r²SCAN on HSE06 geometries predicts that vanadium replacing gallium in gallium(III) arsenide (charge -1, spin 3/2, about C3v symmetry, nucleus: As with 4 Ga at 2.44 to 2.45 Å, 6.31 Å from the atom with the most spin, mean of 3 alike) (remark: the isotropic part lacks core polarization; in a test radical the isotropic part was over 25% off the all-electron value) has an A_iso(⁷⁵As) of 23.6 MHz and a ⁷⁵As anisotropic hyperfine constant b (A∥ = a + 2b) of 1.06 MHz.
rev-vdW-DF2 gives the reaction Ir(C2H4)2(Cp)* → Ir(C2H4)2* + (Cp)* on Ir(211) precovered with 5.5 H per nm² (1.82 nm² cell) (remark: this method missed its lab check on clean surfaces' barriers; the barrier may be far too high, as the path may not begin at the reactant's lowest pose) an Ea,app (from the gas-phase reactant) of -1.77 eV.
RPBE gives rhodium metal (space group Fm-3m, No. 225) (in tension along [221], other stresses relaxed) (remark: past the first instability in r2SCAN) a true stress at 8.8% elongation of 20.7 GPa, a true stress at 10% elongation of 21.2 GPa, a true stress at 11.2% elongation of 20.9 GPa and a true stress at 12.5% elongation of 19.1 GPa.
harmonic transition-state theory on optB88-vdW//rev-vdW-DF2 predicts that the reaction AlH3(N(CH3)3)* → AlH3* + N(CH3)3* on Al-terminated Al3Ta(110) precovered with 7.2 Cl per nm² (1.4 nm² cell) (remark: the same calculation in rev-vdW-DF2 missed its lab check on clean surfaces' barriers; the layer has a lower arrangement that the search missed; the surface itself rearranges; may include a further rebuilding of the surface; may be too fast, as any rise to the separated fragments isn't counted; further bonds break past the saddle) has a log10(reaction probability per collision from the gas) at 300 °C, site blocking by the layer ignored of -1.4.
rev-vdW-DF2//r²SCAN+rVV10 gives the removal of one surface atom as SiI4(g) on H-terminated 4H-SiC(000-1) (one H per top C) with 12.2 H per nm² replaced by I (0.98 nm² cell) (remark: not checked against measurements; a rebuilt layer, which a real surface needn't reach; an upper bound; on the hexagonally stacked one of this polytype's two terraces) an energy of removal at the most favourable site found, using surface ligands where any are needed of 0.67 eV.
LAK on r²SCAN geometries predicts that an O atom (bonded to 1 In and 2 Ga; 2.97 Å from the defect) at interstitial H (charge -1; as H on metal; nearest metals Ga at 1.6 Å, Ga at 2.0 Å, Ga at 2.9 Å, In at 3.0 Å and Zn at 3.3 Å) in non-crystalline In–Ga–Zn oxide with [In]:[Ga]:[Zn] = 1:3:6 (remark: such values missed their lab check; a learned potential made the glass; usually not the lowest form at this charge) has an oxygen-17 quadrupolar coupling C_Q of 5.50 MHz.
HSE06 on r²SCAN geometries gives a Ga atom (bonded to 4 O; 3.94 Å from the defect) at interstitial H (charge +1; as a hydroxyl; nearest metals Ga at 2.3 Å, Zn at 2.5 Å, Zn at 2.5 Å, Ga at 2.9 Å and Ga at 3.1 Å) in amorphous Ga-Zn-O with Ga:Zn = 2:1 (remark: such values missed their lab check; a learned potential made the glass) a ⁷¹Ga NMR quadrupolar coupling parameter C_Q of 11.5 MHz.
HSE06-D3(BJ)//r²SCAN+rVV10 with a ωB97M-V cluster correction predicts that the reaction O-SiH3* + H2Se → O-SiH2(SeH)* + H2 (co-reactant's ligand exchange; following O-H* + SiH3(NiPr2) → O-SiH3* + HNiPr2; the grafted Si is bonded to one O of the surface) on hydroxylated α-cristobalite SiO2(101) (single silanols, 4.9 OH/nm²) (1.63 nm² cell) (remark: not checked against measurements) has an E_ads before reaction (negative = bound) of -0.46 eV, an overall reaction energy ΔE (isolated reactants → isolated products) of -0.72 eV, a ΔE (separated reactants → adsorbed products, before desorption) of -0.82 eV and a gaseous product desorption energy of 0.10 eV.
HSE06 ΔSCF on r²SCAN geometries predicts that a pair made of sodium replacing tin and a hydrogen interstitial in tetragonal stannous oxide (charge 0, atom: O with 1 H at 0.99 Å, 2 Sn at 2.20 to 2.26 Å and 1 Na at 2.26 Å, 1.0 Å from the defect) (remark: such values missed their lab check) has a binding-energy shift of the O 1s photoemission peak from its position in the defect-free material of 1.30 eV.
r²SCAN ΔSCF predicts that the gallium–vacancy pair in germanium (at the measured lattice, charge -3, atom: Ga with 3 Ge at 2.42 to 2.43 Å, part of the defect) (remark: such values missed their lab check, which had only other elements; one k-point can split like atoms by about 0.3 eV; less sure, as charge may have moved towards the hole) has a ΔEB(Ga 2p) relative to Ga_Ge (q = -1) of 0.16 eV and a Ga 2p XPS shift due to final-state effects (referenced to gallium substituting for germanium in the -1 charge state) of -0.10 eV.
LAK on r²SCAN geometries predicts that lithium-doped CdTe (F-43m) with a dopant concentration of 2.3×10²⁰ atoms/cm³ (1.56% of the cadmium replaced) (periodic array of neutral dopants, at the undoped r2SCAN+rVV10 lattice, no spin-orbit coupling) (remark: not checked against measurements) has a Fermi level position below the valence band maximum of 0.078 eV and an E_CBM − EF of 1.510 eV.
PW6B95-D3(BJ)//ωB97X-D3(BJ) gives the encounter complex for gas-phase conversion of ScHBr2 and SiH4 into ScH2Br and SiH3Br by ligand exchange (singlet) (remark: not checked against measurements) an enthalpy relative to the separated reactants at 298 K of -40.5 kJ mol⁻¹.
r²SCAN with semicore states gives an O atom (bonded to 2 Ga and 1 Zn at 1.85 to 1.95 Å) in non-crystalline In–Ga–Zn oxide with [In]:[Ga]:[Zn] = 1:2:1 (defect-free, quenched sample 5) (remark: such values missed their lab check; a learned potential made the glass) an oxygen-17 quadrupolar coupling C_Q of 5.34 MHz.
r²SCAN+rVV10//rev-vdW-DF2 gives the decomposition of adsorbed SiF3CH3 to adsorbed SiF2CH3 and adsorbed F on silicon-terminated HfSi(210) (indexed with b < c < a) (remark: not checked against measurements) a ΔE_rxn (species adsorbed separately) of -0.44 eV.
r²SCAN+rVV10 predicts that one Si guest atom on free-standing monolayer h-BN containing a four-atom pore (one N site and its three neighbours) whose 6 rim atoms each bear one H (where it lands) has an out-of-plane distance from the sheet's midplane of 2.29 angstrom, a Bader effective charge of Si of 0.08 e, a μ_Si (PAW sphere) of 0.51 μB, a distance d(Si–N) from the guest Si to the sheet's closest N of 2.11 angstrom, a displacement of the most displaced sheet atom of 0.59 angstrom and a total spin magnetic moment of 2 μB.
r²SCAN predicts that Sc on Hf's site next to Si on Hf's site in monoclinic HfO2 (space group P21/c) (in its lowest form at each charge) (remark: the supercell may bias an open shell's anisotropy; not checked against measurements) has a formation energy shift per percent of tensile biaxial (001) strain, q = -2, at EF = EV of -67 meV/% and a linear coefficient of E_f(ε) for uniaxial stress in the [100] direction, ε > 0 in tension, charge state -2, εF at the VBM of -129 meV/%.
r²SCAN+rVV10 predicts that a MoS2 nanosheet one layer thick, carrying 8.6 F adatoms per square nanometre (1.40 nm² cell) (remark: a rebuilt layer, which a real surface needn't reach) has an average length on the unmodified surface of the back bonds to Mo that stay intact, for surface S later lifted and bonded to 1 added F of 2.403 angstrom and a d_avg of uncleaved sulfur–molybdenum back bonds once the surface is modified (lifted surface S carrying 1 added F) of 2.328 angstrom.
G0W0@ωB97X-D3(BJ)//ωB97X-D3(BJ) gives gaseous In(allyl) (name: (allyl)indium) (remark: not checked against measurements; a structure keeps a stray imaginary mode) a binding energy of occupied level 2, counted from the highest, with levels of like energy grouped of 8.8 eV, a binding energy of occupied level 3, counted from the highest, with levels of like energy grouped of 12.5 eV, a binding energy of occupied level 4, counted from the highest, with levels of like energy grouped of 12.7 eV, a binding energy of occupied level 5, counted from the highest, with levels of like energy grouped of 13.1 eV, a binding energy of occupied level 6, counted from the highest, with levels of like energy grouped of 14.5 eV and a binding energy of occupied level 7, counted from the highest, with levels of like energy grouped of 15.9 eV.
r²SCAN gives an O atom (bonded to 1 In and 2 Ga; 3.66 Å from the defect) at interstitial H (charge -1; as H on metal; nearest metals Ga at 1.7 Å, In at 1.9 Å, Ga at 2.9 Å, Ga at 3.0 Å and In at 3.5 Å) in amorphous In-Ga oxide (In:Ga = 1:1) (remark: such values missed their lab check; a learned potential made the glass; usually not the lowest form at this charge) an oxygen-17 quadrupolar coupling C_Q of 5.07 MHz and an asymmetry parameter η of the electric field gradient tensor of 0.29.
r²SCAN gives nitrogen replacing oxygen in ordered Hf0.5Zr0.5O2 (space group Pc, No. 7) (on the O site with 2 Hf + 2 Zr neighbours at a mean 2.19 Å, net spin 0 μB at charge +7 and 1 μB at charge +6, in a metastable form at charge +6) (remark: it has rearranged away from the named sites; one charge is never the lowest (negative U); an unsure charge correction; a lower structure may be missing; this method missed its lab check) a trap level Et − Ev (6+/7+) of 2.94 eV and a trap depth Ec − Et (6+/7+) of 1.52 eV.
r²SCAN ΔSCF predicts that a pair made of nitrogen replacing selenium and a hydrogen interstitial in zinc(II) selenide (charge 0, atom: Zn with 1 N at 1.99 Å and 3 Se at 2.48 to 2.54 Å, 2.0 Å from the defect) (remark: such values missed their lab check, which had only other elements) has a binding-energy shift of the Zn 2p photoemission peak from its position in the defect-free material of -0.28 eV, an initial-state contribution to the Zn 2p core-level shift relative to the perfect crystal of -0.41 eV and a ΔEB(Zn 2p) due to final-state effects (vs. the pristine host) of 0.13 eV.
ωB97M-V//ωB97X-D3(BJ) predicts that the gas-phase dissociation Sn(dmae)2⁺ → Sn(dmae)⁺ + dmae (dmae: 2-dimethylaminoethoxo) (remark: not checked against measurements) has a dissociation energy (T = 0 K) of 2.61 eV.
GGA-PBEsol predicts that solute Ar at a Σ = 3 (110) twist boundary in BCC Mo (one solute atom per 0.84 nm²) (remark: only its sign in r2SCAN was checked against measurements) has a Rice-Wang change in work of separation per solute atom, solute at its most stable site on either fracture surface (negative if embrittling) of -7.38 eV.
r²SCAN+rVV10 predicts that the reaction O-H* + O-AlMe(OiPr)* → (O)2Al(OiPr)* + CH4 (later ligand exchange; following O-H* + AlMe2(OiPr) → O-AlMe(OiPr)* + CH4; the grafted Al is bonded to one O and one OH of the surface) on amorphous Ta2O5 surface bearing 4.7 OH groups per nm² (1.27 nm² cell) (remark: may be largely strain; one patch of a glass that a learned potential made) has a formed Al-O bond length in the final state (FS) of 1.80 angstrom.